r2SCAN + SOC predicts that TiCu₄Se₄ (space group I-42m) (remark: The undoped crystal's own electrons and holes change the coefficient by 10 μV/K or more up to 10¹⁸ per cm³ at 900 K, and the second set's often at heavier doping and lower temperature too. Those values hang on the gap, and on giving electrons and holes the same relaxation time. r2SCAN usually makes a gap too narrow. HSE06 gives these bands a gap of 2.05 eV) has a undoped carriers of each sign (900 K) of 1.6e+17 per cm³.
r2SCAN + SOC gives Bi₂SeS₂ (space group R-3m) (remark: The undoped crystal's own electrons and holes change the coefficient by 10 μV/K or more up to 10¹⁹ per cm³ at 600 K and up to 10²⁰ at 900 K, and the second set's often at heavier doping and lower temperature too. Those values, of which some even have their sign reversed, hang on the gap, and on giving electrons and holes the same relaxation time. r2SCAN usually makes a gap too narrow. HSE06 gives these bands a gap of 0.62 eV) a undoped carriers of each sign (300 K) of 3.9e+15 per cm³, a undoped carriers of each sign (600 K) of 8.9e+17 per cm³ and a undoped carriers of each sign (900 K) of 7.8e+18 per cm³.
HSE06 + SOC gives FeTa2S6 (space group Cm) a undoped carriers of each sign (900 K) of 1.1e+16 per cm³.
r2SCAN + SOC gives In₂S₅ (space group Cc) a undoped carriers of each sign (900 K) of 1.6e+16 per cm³.